compound; experimental value; functional; lattice constant a [Å]; unit-cell edge length c [Å]
Nb4AlC3 MAX phase; a = 3.123, c = 24.109 Å (413 MAX phase); r2SCAN; 3.141; 24.300